Simulation summary

1. LiLa$_{3}$SnTe$_{3}$ (lithium lanthanum tin telluride) (space group P2$_{1}$/m), (001) surface plane: r2SCAN+rVV10 ionization energy 3.9 eV
2. HfTiCN (space group R3m): PBEsol V/N 11 A^3/atom
3. Ti$_{5}$Nb$_{3}$B$_{8}$C$_{4}$ (space group R-3m), no spin: r²SCAN calculated density 5.71 g/cm³, energy of cohesion 7.08 eV atom⁻¹, DOS at E$_{F}$ 0.229 per eV per atom
4. NaZnInS$_{3}$ (sodium zinc indium sulfide) (space group R3m): r²SCAN calculated band gap 2.6 eV
5. RbAlTiO4 (space group Pna21): r²SCAN calculated density 3.12 g/cm³, energy of cohesion 5.97 eV atom⁻¹
6. CoSiN$_{2}$ (space group I-42d): HSE06 calculated minimum vertical gap between the valence and conduction bands 3.48 eV
7. ScNbSi2O8 (space group I-4m2): HSE06 calculated minimum vertical gap between the valence and conduction bands 4.69 eV, calculated SOC-corrected band gap 4.49 eV
8. Al$_{4}$RhF$_{15}$ (aluminum rhodium fluoride) (space group R-3c), (11-20) surface plane: r²SCAN ionization energy 8.7 eV